Formula, System, Functional, Remark, Charge-state transition level (2+/0) under the CBM [eV]
V_O in low-density a-InGaZnO₄ (4.75 g/cm³), mean across 3 O positions with 3-fold coordination by In, HSE06, a learned potential made the glass; not checked against measurements; the RPA puts such levels lower in energy, 0.50